According to r²SCAN+rVV10, an O atom (bonded to C, and to Mo of the surface) of intact adsorbed Mo(CO)6 on Mo(110) (clean surface) (surface concentration Γ = 0.89 nm⁻²) (remark: partly dissociated, with a bond stretched by over 18%) has a r(O-C) of 1.25 Å, a r(O_ads–Mo_surf) of 2.17 Å and a perpendicular height above the outermost heavy atom of the adsorbate-free substrate of 2.2 Å.

According to r²SCAN+rVV10, an O atom (bonded to C, and to Ti of the surface; accepting an H bond from O) of intact adsorbed acetylacetone (enol) on clean TiN(100) slab (surface concentration Γ = 0.86 nm⁻²) has a r(O-C) of 1.35 Å, a r(O_ads–Ti_surf) of 2.00 Å, a H-to-acceptor distance in the hydrogen bond received from oxygen of 1.73 Å and a perpendicular height above the outermost heavy atom of the adsorbate-free substrate of 2.0 Å.

At the r²SCAN+rVV10 level, an O atom (bonded to C, and to Hf of the surface; accepting an H bond from O) of intact adsorbed hexafluoroacetylacetone (enol) on monoclinic HfO2(-111) fluorinated to 18.3 F atoms/nm² (surface concentration Γ = 0.76 nm⁻²) (remark: the surface is metastable, as it has a lower form; a bond of the surface opens) shows a r(O-C) of 1.25 Å, a r(O_ads–Hf_surf) of 2.29 Å, a H-to-acceptor distance in the hydrogen bond received from oxygen of 2.29 Å and a perpendicular height above the outermost heavy atom of the adsorbate-free substrate of 0.1 Å.

At the r²SCAN+rVV10 level, an O atom (bonded to C, and to Al of the surface) of intact adsorbed acetic acid on Al(111) (clean surface) (surface concentration Γ = 0.91 nm⁻²) shows a r(O-C) of 1.36 Å, a r(O_ads–Al_surf) of 1.80 Å and a perpendicular height above the outermost heavy atom of the adsorbate-free substrate of 1.9 Å.

At the r²SCAN+rVV10 level, an O atom (bonded to C and Si; one of 2 alike) of intact adsorbed Si(OEt)4 on Ir(111) (clean surface) (surface concentration Γ = 0.98 nm⁻²) shows a r(O-C) of 1.43 Å, a r(O-Si) of 1.62 Å and a perpendicular height above the outermost heavy atom of the adsorbate-free substrate of 4.2 Å.

According to r²SCAN+rVV10, an O atom (in C7H6O; bonded to C, and to Si of the surface) of reacted benzaldehyde (inserted into a surface Si-Si bond) on Si(100)-(2×1), with one Cl on each dimer atom (coverage 0.85 per nm²) (remark: other products may be lower) has a r(O-C) of 1.44 Å, a r(O_ads–Si_surf) of 1.64 Å and a perpendicular height above the outermost heavy atom of the adsorbate-free substrate of -1.1 Å.

At the r²SCAN+rVV10 level, an O atom (in CO; bonded to C, and to W of the surface) of the adsorbed product of the step Ru(dmbd)(CO)3 → Ru(dmbd)(CO)2* + CO* (dmbd = 2,3-dimethylbutadiene) on W(110) (clean surface) (surface concentration Γ = 0.88 nm⁻²) (remark: the product may have lower forms) shows a r(O-C) of 1.25 Å, a r(O_ads–W_surf) of 2.27 Å and a perpendicular height above the outermost heavy atom of the adsorbate-free substrate of 2.2 Å.

According to r²SCAN+rVV10, an O atom (bonded to C) of intact adsorbed CO on amorphous Al2O3 with 7.2 F per nm² (coverage 0.90 per nm²) (remark: one small patch, and a learned potential made the glass; the surface is metastable, as it has a lower form) has a r(O-C) of 1.12 Å and a perpendicular height above the outermost heavy atom of the adsorbate-free substrate of 1.4 Å.

According to r²SCAN+rVV10, an O atom (in C5HF6O2; bonded to C, and to Si of the surface) of reacted hexafluoroacetylacetone (enol) (split into C5HF6O2 (on Si) and H (on O)) on dried non-crystalline SiO2 with strained, surface-exposed Si and free OH at an areal density of 1.4 nm⁻² (surface concentration Γ = 0.69 nm⁻²) (remark: one small patch, and a learned potential made the glass; the surface is metastable, as it has a lower form; other products may be lower) has a r(O-C) of 1.33 Å, a r(O_ads–Si_surf) of 1.65 Å and a perpendicular height above the outermost heavy atom of the adsorbate-free substrate of 0.0 Å.

At the r²SCAN+rVV10 level, an O atom (in C2CoNO3; bonded to C, and to Ru of the surface) of reacted Co(CO)3(NO) (split into C2CoNO3 (on Al and Ru) and CO (on Ru)) on clean RuAl(110) slab (surface concentration Γ = 1.00 nm⁻²) (remark: other products may be lower) shows a r(O-C) of 1.22 Å, a r(O_ads–Ru_surf) of 2.30 Å and a perpendicular height above the outermost heavy atom of the adsorbate-free substrate of 2.2 Å.

According to r²SCAN+rVV10, an O atom (in C9H21O6Ti; bonded to C and O; accepting an H bond from O) of the adsorbed product of the step O-Ti(OiPr)3* + O3 → O-Ti(OiPr)2(OCMe2-OOOH)* (earlier: Ti(OiPr)4 binds at O-H and loses OiPr as iPrOH) on hydroxylated anatase TiO2(001) surface (4.7 terminal OH/nm²) (surface concentration Γ = 0.78 nm⁻²) (remark: the real surface's full reconstruction is left out; the product may have lower forms) has a r(O-C) of 1.43 Å, an interatomic distance between bonded O atoms of 1.52 Å, a H-to-acceptor distance in the hydrogen bond received from oxygen of 1.77 Å and a perpendicular height above the outermost heavy atom of the adsorbate-free substrate of 2.6 Å.

According to r²SCAN+rVV10, an O atom (bonded to C, and to Ru of the surface) of intact adsorbed acetic acid on Ru(0001), with a quarter layer of O in hcp hollows (2×2) (coverage 0.99 per nm²) has a r(O-C) of 1.24 Å, a r(O_ads–Ru_surf) of 2.13 Å and a perpendicular height above the outermost heavy atom of the adsorbate-free substrate of 0.9 Å.

According to r²SCAN+rVV10, an O atom (bonded to C, and to Si of the surface) of intact adsorbed hexafluoroacetylacetone (enol) on clean p(2×2)-reconstructed Si0.5Ge0.5(100) surface with asymmetric dimers (surface concentration Γ = 0.82 nm⁻²) (remark: one random arrangement of the alloy) has a r(O-C) of 1.35 Å, a r(O_ads–Si_surf) of 1.70 Å and a perpendicular height above the outermost heavy atom of the adsorbate-free substrate of 1.1 Å.

At the r²SCAN+rVV10 level, an O atom (in C5H9O2; bonded to C, and to Zr of the surface; accepting an H bond from O; one of 2 alike) of reacted tBuCOOH (split into C5H9O2 (on Zr) and H (on O)) on ZrO2(-111) (monoclinic, hydroxylated, bridging OH at 4.5 nm⁻²) (surface concentration Γ = 0.75 nm⁻²) (remark: other products may be lower) shows a r(O-C) of 1.26 Å, a r(O_ads–Zr_surf) of 2.32 Å, a H-to-acceptor distance in the hydrogen bond received from oxygen of 1.89 Å and a perpendicular height above the outermost heavy atom of the adsorbate-free substrate of 0.7 Å.

According to r²SCAN+rVV10, an O atom (in CO; bonded to C) of reacted CO (inserted into a surface Si-N bond) on amorphous Si3N4 bearing 4.3 NH2 groups and 4.3 NH groups per square nanometer (surface concentration Γ = 0.86 nm⁻²) (remark: one small patch, and a learned potential made the glass; the surface is metastable, as it has a lower form; other products may be lower) has a r(O-C) of 1.23 Å and a perpendicular height above the outermost heavy atom of the adsorbate-free substrate of 0.4 Å.

At the r²SCAN+rVV10 level, an O atom (in CHO2; bonded to C, and to Zn of the surface) of reacted HCOOH (split into CHO2 (on In and Zn) and H (on O)) on pristine am-InGaZnO4 surface (surface concentration Γ = 0.86 nm⁻²) (remark: one small patch, and a learned potential made the glass; other products may be lower) shows a r(O-C) of 1.26 Å, a r(O_ads–Zn_surf) of 2.01 Å and a perpendicular height above the outermost heavy atom of the adsorbate-free substrate of 0.0 Å.